At the HSE06+D3(BJ) level, V₂TiWS₈ (Pmm2, orthorhombic) shows a net moment of 0.15 μB/atom.
At the hybrid DFT (HSE06) level, WTa₂VC₃ (R3m, rhombohedral) shows a volume of 11.2 Å³/atom.
According to MACE-MPA-0 (machine-learned potential), Na₄SrAs₂ (R3̄m, rhombohedral) has a bulk modulus of 31 GPa.
At the PET-MAD-S 1.6 (machine-learned potential) level, lanthanum oxyorthosilicate (I4₁/amd, tetragonal) shows a lowest optical phonon at the zone centre (negative if imaginary) of -69.28 cm⁻¹.
At the DFT (r2SCAN) level, Sr₂PdPt (R3m, rhombohedral) shows a density of states within about 0.2 eV of the Fermi level of 0.684 states/eV per atom and a mean Fermi velocity of 2.362 10⁵ m/s.
According to MACE-MPA-0 (machine-learned potential), Ge₄Sn₃C (Pm, monoclinic) has a volume of 24.1 Å³/atom.
At the hybrid DFT (HSE06) level, AgGaGe₅ (P4/mmm, tetragonal) shows a volume of 19.6 Å³/atom.
According to PET-MAD-S 1.6 (machine-learned potential), LiMoOsGa (F4̄3m, cubic) (on the lattice of LiMoOsAl) (remark: without LO-TO splitting) has a top optical phonon of 417 cm-1.
According to DFT (r2SCAN), Ti4AuC2S (P-6m2) (on the lattice of V4AuC2S) has a density of states within about 0.2 eV of the Fermi level of 0.598 states/eV per atom.
According to DFT-PBEsol, CsMgBiBr₆ (P312, trigonal) has a lowest optical phonon at the zone centre (negative if imaginary) of 25.86 cm⁻¹, a mean electronic relative permittivity of 3.359, a long-wavelength refractive index (mean over directions) of 1.833 and a birefringence (extraordinary less ordinary index) of -0.198.
According to DFT (r2SCAN), ordered AgAlSe₁.₅Te₀.₅ (C2, monoclinic) has a mean distance from Ag to its 4 nearest neighbours of 2.704 Å.
At the SevenNet-l3i5 (machine-learned potential) level, MoCo₂Au₂ (P3̄m1, trigonal) shows a shear modulus (Hill average) of 43.14 GPa, a Young's modulus (Hill average) of 120.5 GPa, an elastic constant C11 of 285.0 GPa, an elastic constant C12 of 190.3 GPa, an elastic constant C13 of 138.7 GPa and an elastic constant C33 of 248.6 GPa.
According to HSEsol, CdAl₂SnO₆ (P3̄m1, trigonal) has a calculated smallest direct gap of 0.445 eV.
At the PBEsol+D3(BJ) level, CaMgAsCl (R3̄m, rhombohedral) (at 6 GPa) shows a lowest optical phonon at the zone centre (negative if imaginary) of 94.37 cm⁻¹.
According to DFT (r2SCAN), TaCu₂ (I4/mmm, tetragonal) has a lowest optical phonon at the zone centre (negative if imaginary) of 142.9 cm⁻¹.
At the DFT-PBEsol level, chalcopyrite magnesium silicon arsenide (+1.8% shear strain between [001] and [100]) (remark: doubtful) shows a mean electronic relative permittivity of 10.28 and a long-wavelength refractive index (mean over directions) of 3.207.
According to DFT (r2SCAN), Pd₃Pt₅B₄ (Cm, monoclinic) has a density of 14.29 g/cm³, a mean distance to the nearest neighbour of 2.127 Å, a lattice constant a of 8.877 Å, a lattice constant b of 6.450 Å, a lattice constant c of 6.927 Å and a β of the conventional cell of 128.4 °.
According to hybrid DFT (HSE06), Ti2NiSi2 (P4/mbm) has a density of states within about 0.2 eV of the Fermi level of 0.349 states/eV per atom, a shear modulus (Hill average) of 113.5 GPa, a Young's modulus (Hill average) of 280.4 GPa, an elastic constant C11 of 308.9 GPa, an elastic constant C12 of 97.64 GPa and an elastic constant C13 of 129.1 GPa.
According to DFT (r2SCAN), RbSnH2 (C2) (remark: without LO-TO splitting) has a top optical phonon of 1576 cm-1.
According to r2SCAN+D3(BJ)-ATM, MoSi2-type Au₂Al (-0.8% uniaxial strain along [110]) has a volume of 16.2 Å³/atom.
At the optPBE-vdW level, Ti₂Sn (P6̄2m, hexagonal) shows a density of states within about 0.2 eV of the Fermi level of 1.250 states/eV per atom.
At the PET-OMat-S (machine-learned potential) level, ZrVGa (I4/mmm) (on the lattice of ZrVSn) shows a lowest optical phonon at the zone centre (negative if imaginary) of 87.27 cm⁻¹.
At the optB88-vdW level, SrGe₂Se₃ (P3̄m1, trigonal) shows a hole mass (harmonic mean over directions) of 0.319 m_e.
At the DFT (r2SCAN) level, CsRbCd2P2 (P4mm) (+1.6% biaxial strain in the (001) plane) shows a lowest optical phonon at the zone centre (negative if imaginary) of 59.99 cm⁻¹.
At the PET-OMAD-S+D3(BJ) (machine-learned potential) level, ordered In₀.₄Ga₀.₄Al₀.₂As (Imm2, orthorhombic) shows a volume of 24.1 Å³/atom.
According to DFT (LDA), Ba2SnTe3 (P-3m1) has a mean electron mass of 0.24 m_e.
At the DFT (r2SCAN) level, Mg₃Pd₆Ag₂Au (C2/m, monoclinic) shows a shortest distance from Ag to its first shell of neighbours of 2.758 Å and a longest distance from Ag to its first shell of neighbours of 2.954 Å.
At the PET-MAD-S 1.6 (machine-learned potential) level, ScHfIr2 (C2/m) shows a volume of 17.1 Å³/atom.
According to SevenNet-l3i5 (machine-learned potential), CaSc₂Au₃ (P4/mmm, tetragonal) has a bulk modulus of 82 GPa.
According to DFT (r2SCAN), NaLiZnSiSe4 (Pc) has a volume of 24.9 Å³/atom.
At the r2SCAN+SOC level, Sr4SbPBr2 (I-4m2) (at 2 GPa) shows a volume of 32.2 Å³/atom.
At the TASK level, Zr₂N₂O (I4/mmm, tetragonal) (-0.8% biaxial strain in the (001) plane) shows a calculated smallest direct gap of 2.893 eV.